GdBiCu2O2S2 (space group P4mm, tetragonal) by r2SCAN + SOC → mL(Gd) with spins along the c direction 0.016 Bohr magnetons, orbital moment per Gd atom (M ∥ a) 0.018 Bohr magnetons
MnFeRh4Ga2 (space group P4/mmm) by r2SCAN + SOC → mL(Mn) with spins along the c direction 0.020 Bohr magnetons, mL(Fe) with spins along the c direction 0.057 Bohr magnetons, mL(Rh) with spins along the c direction 0.019 Bohr magnetons, orbital moment per Mn atom (M ∥ a) 0.021 Bohr magnetons, orbital moment per Fe atom (M ∥ a) 0.059 Bohr magnetons, orbital moment per Rh atom (M ∥ a) 0.019 Bohr magnetons